compound; symmetry; functional; result
Sr3YPt8; R3m; r2SCAN meta-GGA; "mean Bader atomic volume of strontium 16.4 Å^3; mean Bader atomic volume of yttrium 15.2 Å^3; mean Bader atomic volume of platinum 21.3 Å^3"
indium sesquiselenide (In2Se3); I41md, #109; r2SCAN+rVV10; "mean Bader atomic volume of indium 21.0 Å^3; mean Bader atomic volume of selenium 39.8 Å^3"
In2Ag2MgLa; P-3m1, #164; r2SCAN meta-GGA; "mean Bader atomic volume of lanthanum 25.6 Å^3; mean Bader atomic volume of magnesium 7.1 Å^3; mean Bader atomic volume of silver 27.1 Å^3; mean Bader atomic volume of indium 28.2 Å^3"
Ag3MnBr8; C2/m; r2SCAN+U+rVV10; "mean Bader atomic volume of silver 18.1 Å^3; mean Bader atomic volume of manganese 12.2 Å^3; mean Bader atomic volume of bromine 32.3 Å^3"
AgOsLu2; Fm-3m, #225; r2SCAN meta-GGA; "mean Bader atomic volume of lutetium 14.3 Å^3; mean Bader atomic volume of osmium 28.9 Å^3; mean Bader atomic volume of silver 21.6 Å^3"
CsTl2AcCl6; R3; r2SCAN+rVV10; "mean Bader atomic volume of cesium 39.1 Å^3; mean Bader atomic volume of thallium 33.8 Å^3; mean Bader atomic volume of actinium 25.4 Å^3; mean Bader atomic volume of chlorine 36.6 Å^3"
C11H15BF2; P-1, #2; r2SCAN+rVV10; "mean Bader atomic volume of carbon 9.8 Å^3; mean Bader atomic volume of hydrogen 6.2 Å^3; mean Bader atomic volume of boron 2.0 Å^3; mean Bader atomic volume of fluorine 16.3 Å^3"
Zn7Cu3; C2/m, #12; r2SCAN meta-GGA; "mean Bader atomic volume of copper 13.0 Å^3; mean Bader atomic volume of zinc 12.9 Å^3"